With RPBE, we obtain for Mn at the Σ5 (310)[001] symmetric tilt grain boundary in fcc Cu (1.24 solute atoms per nm²) (remark: the same calculation in r2SCAN missed its lab check) a ΔE_seg of the lowest-energy segregation site vs. the most stable bulk Cu site (negative = favourable) of -0.37 eV.